Simulation summary

1. Al9Nb2Ti [C2/m, No. 12]: r²SCAN computed band gap 0.00 eV
2. In2Al3 [P-1]: GGA-PBE computed band gap 0.00 eV